Simulation summary

beta-Ga2O3 (space group C2/m), Mg on Ga's site, on the Ga site with 6 O neighbours at a mean 2.00 Å, net spin 2 μB at charge +1 and 1 μB at charge 0, in a metastable form at charge 0 / HISS (remark: such values missed their lab check) / vertical emission energy for recombination of a conduction band electron with the defect in charge state +1: 3.09 eV
oxygen interstitial in an amorphous SiO2 capacitor stack with TaN(001) electrodes and 4.0 additional O atoms per nm², 8.3 Å from the electrode's outermost atomic layer at interface 1, in the amorphous SiO2, 8.0×10¹³ cm⁻² / LAK (remark: one site in one model; the defect moves or rebonds away from this site; includes a wider rearrangement of the stack; a lone defect's would differ; only one void was searched; not checked against measurements) / E_f(EF,electrode) relative to molecular O2: -3.61 eV
the Si adatom on Si-terminated fluorite CoSi2(111), ideal cut, lowest-energy termination / r²SCAN (remark: this method missed its lab check on pure metals' adatoms; its lowest form is Si on Co's site plus Co adatom; this ideal face wouldn't be stable in equilibrium) / barrier height for migration: 0.96 eV / migration barrier counted from the lowest metastable state on its path: 0.82 eV
a 4-atom Ru cluster on bare wurtzite ZnO(10-10), lowest form found, unreacted with the surface / PBEsol (remark: the same calculation in r2SCAN+rVV10 missed its lab check; rests on an intact structure that is metastable against reacting with the surface; its magnetic state differs between methods) / binding energy per atom relative to isolated adatoms (positive = bound): 2.36 eV / detachment energy of one atom to an isolated adatom: 3.49 eV / dissociation energy into adsorbed 2-atom and 2-atom clusters: 2.92 eV
bixbyite In2O3 (space group Ia-3), Si on In's site, charge +1, S6 symmetry, local vibrational mode: the 2nd highest of 3 found about its light atoms, in a phonon gap / r²SCAN (remark: further local modes may be missing; may lie within the host's longitudinal optical band) / KE(defect Si)/KE(mode): 0.11 / normalized kinetic energy distribution (KED) weight of the In atom contributing most to the mode out of 4 nearby: 0.07 / fraction of the mode's kinetic energy on a nearby In atom (2nd largest contribution among 4 such atoms): 0.07 / normalised kinetic energy distribution (KED) weight of the In atom contributing 3rd most to the mode out of 4 nearby: 0.05 / fractional contribution of a nearby indium atom to the kinetic energy of the mode (4th highest of 4 such contributions): 0.05 / fractional contribution to the mode's kinetic energy from the largest contributor of 6 oxygen atoms 1.86 Å from the defect's silicon: 0.04
rearranged hydroxyl-terminated (OH) hexagonal La2O3(0001) slab in which Br atoms replace 5.0 OH groups per nm², reaction OH(surface) + HBr(g) → Br(surface) + H2O(g), cell area 1.20 nm² / HSE06//r2SCAN+rVV10 (remark: not checked against measurements; a rebuilt layer, which a real surface needn't reach) / average reaction energy from zero to this coverage: -0.88 eV / interval-averaged reaction energy (coverage from 2.5/nm² to the current coverage): -0.56 eV
amorphous InGaZnO_x (In/Ga/Zn molar ratio 3/1/1), In atom (bonded to 5 O at 2.06 to 2.27 Å), quenched sample no. 3, free of defects / LAK on r2SCAN geometries (remark: such values missed their lab check, which had only other elements; a learned potential made the glass; the sign means little, as η is near 1) / QCC C_Q for In-115: -239 MHz
C (space group Fd-3m), vacancy on C's site, charge +2, no free-carrier scattering / PBEsol (partly with r2SCAN force constants) + T-matrix and Boltzmann transport (remark: the same calculation in r2SCAN missed its lab check on dopants that give free carriers; from a small supercell, whose images affect the defect strongly; a lower structure may have been missed; this charge state may not be the stable one) / number density of defects degrading the 300 K lattice thermal conductivity by 10%: 1.8e+18 cm^-3 / number density of defects degrading the 300 K lattice thermal conductivity by 50%: 2.4e+19 cm^-3
bcc Ta(110) / C54 TiSi2(001) junction, layers listed bottom to top, 10:4 surface-cell match, strain up to 0.9%, close-packed rows of each crystal rotated 4° from those of the previous one, a < b < c setting / r²SCAN (remark: an idealized interface) / interlayer spacing between the lower Ta and the upper TiSi2: 2.24 Å / shortest interfacial Ta–Si bond length, lower Ta to upper TiSi2: 2.62 Å / shortest interfacial Ta–Ti bond length, lower Ta to upper TiSi2: 2.76 Å
methylated amorphous SiO2 (a model of SiOCH), with 2.8 Si-CH3 and 1.4 OH per nm², reaction Ru(tmm)(CO)3 → Ru(tmm)(CO)2* + CO (Ru(tmm)(CO)3 = tricarbonyl(trimethylenemethane)ruthenium) at a full inhibitor layer of (dimethylamino)trimethylsilane (bound by SiMe3(NMe2) + H* → SiC3H9* + C2H7N; 0.7 per nm²), 1.45 nm² cell, gas at 10 Pa / transition-state theory on r2SCAN+rVV10 (remark: not checked against measurements; one patch of a glass that a learned potential made; the slab may have a lower form; with estimated vibrations) / log10 of the rate coefficient for desorption of the gaseous product in s⁻¹ at 250 °C: 12.2 / base-10 logarithm of the reactive sticking coefficient, 250 °C: -18.3
H_i defect in amorphous In-Zn oxide, cation ratio In:Zn = 2:1, 168-atom supercell, sample 4 / HSE06 (relaxed in HSE06) + transition-state theory with r2SCAN prefactors (remark: a learned potential made the glass; the activation energy is too high, to judge by measurements) / log10 of the defect diffusion coefficient in cm²/s for charge state +1 at 100 °C: -19.6 / log10 of the defect diffusion coefficient in cm²/s for charge state +1 at 200 °C: -15.8 / log10 of the defect diffusion coefficient in cm²/s for charge state +1 at 300 °C: -13.2 / log10 of the defect diffusion coefficient in cm²/s for charge state +1 at 400 °C: -11.5
the gas-phase dissociative ionization e⁻ + BH(OiPr) → BH + OiPr⁺ (rearranged) + 2 e⁻ / CCSD(T)//ωB97X-D3(BJ) (remark: not checked against measurements) / minimum energy thermochemically required for the reaction at 0 K: 10.74 eV
the reaction Al(CH3)Br2* → AlBr2* + CH3* on Al/Sc-terminated Al3Sc(111) / harmonic transition-state theory on r2SCAN+rVV10//rev-vdW-DF2 (remark: the same calculation in rev-vdW-DF2 missed its lab check on barriers) / log10(kf/s⁻¹) at 200 °C: 3.1 / log10(kf/s⁻¹) at 300 °C: 4.6 / log10(kf/s⁻¹) at 400 °C: 5.7 / log10 of the site-normalized backward rate constant in s⁻¹ at unit coverages, 300 °C: 7.7 / reactive sticking coefficient at 300 °C (log10): 0.0
the gas-phase dissociation ZnMe(CH2SiMe3)⁻ → ZnMe⁻ + CH2SiMe3 / ωB97M-V//ωB97X-D3(BJ) (remark: not checked against measurements; more diffuse functions might bind the anion more; the ion is at best metastable) / ΔE_diss(0 K): 2.02 eV
InF3(01-12), ligand transfer F* + BCl3 → Cl* + BFCl2, which hands Cl to a top In atom (originally bonded to 6 F), 1.17 nm² cell / RPBE//r2SCAN+rVV10 (remark: r2SCAN+rVV10 missed its lab check on barriers; a lower path may exist; the saddle may be that of another motion) / energy barrier from the adsorbed state: 0.03 eV / ETS − E_separated reactants: 0.36 eV / backward barrier from an intermediate: 0.88 eV / overall barrier height with desorption, max(Ej − Ei) for state j after state i: 0.36 eV
free-standing HfO2 slab (parent phase: tetragonal P42/nmc, orientation: (101), cation layers: 6), indexed on a 3.6 × 3.6 × 5.2 Å cell, bare, doped with 2 N for O and 1 O vacancy per 45 Å² cell, dopants in the middle layers / r2SCAN on r2SCAN+rVV10 geometries (remark: not checked against measurements; the doped film is only metastable) / N solution energy E_sol (NH3 as source, H2O as by-product): 2.913 eV per N / unsigned change in vacuum-level step relative to the undoped film: 0.34 eV
cubic tantalum (Ta) (space group Im-3m), N interstitial at the (112) coherent twin boundary, after in-plane rigid-body translation from the ideal configuration / r²SCAN / net atomic charge of N from Bader analysis, lowest-energy site in the fault: -1.82 e / nearest-neighbor distance of N at the most stable fault site: 2.003 Å / Bader charge on N in the bulk-like region far from the fault: -1.79 e / nearest-neighbor distance of N far from the fault: 1.941 Å / relaxation volume at a bulk-like site far from the fault plane: 7.3 Å^3
elementary step Ti(NH2)Cl3* + H* → Ti(NH2)Cl2* + HCl* on N/Ti-terminated TiN(100) / harmonic transition-state theory on r2SCAN+rVV10//rev-vdW-DF2 (remark: the same calculation in rev-vdW-DF2 missed its lab check on barriers; freeing the products takes more than this barrier; only an estimate, as no saddle converged; a reactant or product has no intact minimum) / base-10 logarithm of the per-site forward rate constant in s⁻¹ at 200 °C and unit coverages: -10.8 / base-10 logarithm of the per-site forward rate constant in s⁻¹ at 300 °C and unit coverages: -6.4 / base-10 logarithm of the per-site forward rate constant in s⁻¹ at 400 °C and unit coverages: -3.4
the reaction SiH3N(CH3)2* → SiH2N(CH3)2* + H* on Co/Si-terminated CoSi(100) precovered with 1.3 iPr-amd per nm², 1.56 nm² cell, iPr-amd: N,N'-diisopropylacetamidinate / r2SCAN+rVV10//rev-vdW-DF2 (remark: the same calculation in rev-vdW-DF2 missed its lab check on clean surfaces' barriers; it may split as it lands; the slab's lower magnetic state isn't used) / reaction barrier measured from the adsorbed reactant: 0.08 eV
zircon (ZrSiO4), V_Zr center, charge -3, spin 1/2, about Cs symmetry, nucleus: O with 1 Si at 1.63 Å and 2 Zr at 2.13 to 2.32 Å, 2.86 Å from the atom with the most spin, mean of 2 alike / r2SCAN on HSE06 geometries (remark: this charge is never the stable one; the state is in doubt; the sign means little, as η is near 1) / ¹⁷O NQCC: 2.66 MHz
amorphous MoO3 with an OH density of 4.1 nm⁻², as a model of native Mo oxide, reaction HfCp(NMe2)3 → Hf(C5H5)(NMe2)2* + NMe2* (HfCp(NMe2)3 = (cyclopentadienyl)tris(dimethylamido)hafnium), supercell area of 1.46 nm² / HSE06-D3(BJ)//r2SCAN+rVV10 (remark: not checked against measurements; its electronic state is in doubt; one patch of a glass that a learned potential made) / ΔE, separated reactants → adsorbed products, annealed surface: -1.66 eV
the gas-phase ligand exchange Pt(MeCp)(CH3)3 + SiH2Cl2 → PtH(MeCp)(CH3)2 + SiHCl2CH3 / r2SCAN-D4//ωB97X-D3(BJ) (remark: not checked against measurements) / ΔH_rxn at 298 K: -73.4 kJ/mol
fourth intermediate in the aqueous cleavage of the Si-N bond of Si(NH2)F2-NHSiH3 (a cluster model of silicon nitride) by HF with H3O⁺, 3 further explicit waters, etchant at 1 mol/L, its parts already together, associative path; at this point: adduct / B3LYP-D4/C-PCM / Si–N_LG distance (LG: leaving group): 1.939 Å / interatomic distance between Si and O in the new bond: 1.755 Å / angle between the newly formed bond and the leaving-group bond: 91 °
amorphous InGaZnO4 generated with a cooling rate of 3 K/ps, In atom (bonded to 5 O; 2.67 Å from the defect) at interstitial H (charge -1; as a hydroxyl; nearest metals Ga at 2.3 Å, Ga at 2.5 Å, In at 2.7 Å, In at 2.9 Å and Ga at 2.9 Å) / LAK on r2SCAN geometries (remark: such values missed their lab check, which had only other elements; a learned potential made the glass; it may ionize in a larger cell; metals trap two of the electrons, and in HSE06 such forms are almost never as stable as charge +1; includes a lasting rearrangement of the glass) / QCC C_Q for In-115: 141 MHz